crystal, system, theory, remark, contribution of the assigned motion to the band [%]
Ru(0001) surface with a (2×2) overlayer of O in hcp hollows at 0.25 ML coverage, "band of the bend of CH bonded to two C and Ru (mixed with the C-C stretch of CH bonded to two C and Ru; the highest in wavenumber of 5 such; 3 modes per cell) at the reacting site after the step RuCp2 → C10H9Ru* + H* (RuCp2 dissociates at a C-H bond of a ring), 1.0 nm² per periodic cell", r²SCAN+rVV10, the product may have lower forms, 55
bare rutile SnO2(110), "band of the Sn-O stretch of O bonded to Hf and two Sn (mixed with the skeletal bend at Hf bonded to three Cl and three O; skeletal bend at Sn bonded to six O; one mode per cell) at the reacting site after the step HfCl4 → HfCl3* + Cl*, 1.3 nm² cell", r²SCAN+rVV10, "the product may have lower forms; less sure, as it couples to atoms that were held", 43
α-cristobalite SiO2(101) surface with 4.9 single silanol groups per nm², "band of the rock of CH2 bonded to C and Mo (mixed with the rock of CH3 bonded to C; one mode per cell) at the reacting site after the step O-MoCl4* + BEt3 → O-MoEtCl3* + BEt2Cl (earlier: MoCl5 binds at O-H and loses Cl as HCl), 1.6 nm² per periodic cell", r²SCAN+rVV10, the product may have lower forms, 77